First-principles data

cobalt metal (Co) (space group P6₃/mmc), free-standing 0.93 nm diameter [10-10] nanowire, 28 atoms per unit cell | PBEsol | max. site magnetic moment: 1.88 Bohr magnetons | minimum local magnetic moment (negative if antiparallel to the largest): 1.61 Bohr magnetons | signed sum of atomic magnetic moments in the 28-atom cell: 48.04 Bohr magnetons